DFT results

At the HSE level, K₄Se₃S (space group P3m1) (remark: doubtful: it includes the strain energy of another functional's geometry) shows an energy of mixing from KS and KSe in the P63/mmc structure of 6.151 meV/atom.
At the DFT-LDA level, K2SeS (space group P63mc) (remark: doubtful: it includes the strain energy of another functional's geometry) shows an energy of mixing from KS and KSe in the P63/mmc structure of 10.97 meV/atom.
At the RPA@r2SCAN level, K₄SeS₃ (space group P3m1) shows an energy of mixing from KS and KSe in the P63/mmc structure of 0.914 meV/atom.